Computed values

With DFT (r2SCAN), we obtain for NiAl (nickel monoaluminide) [Pm-3m] (under a constant hydrostatic tension of 2 GPa, in shear on (110) along [001], other stresses relaxed, stress and strain counted from the hydrostatic state) a Ni-Al bond length (most elongated bond of this type) under a shear strain of 17.5% of 2.755 angstrom. With DFT (r2SCAN), we obtain for Al3Ni2 [P-3m1] (D513 structure, in shear on (10-11) along [-12-10], other stresses relaxed) (remark: the indices depend on the axes' setting, which may be turned 180° about c from the usual one) a Ni-Al bond length (most elongated bond of this type) under a shear strain of 17.5% of 2.768 angstrom, a Ni-Al bond length (most elongated bond of this type) under a shear strain of 21% of 2.845 angstrom, a Ni-Al bond length (most elongated bond of this type) under a shear strain of 24.5% of 2.943 angstrom, a Ni-Al bond length (most elongated bond of this type) under a shear strain of 28% of 3.079 angstrom, a Ni-Al bond length (most elongated bond of this type) under a shear strain of 29.8% of 3.150 angstrom and a Ni-Al bond length (most elongated bond of this type) under a shear strain of 31.5% of 3.264 angstrom.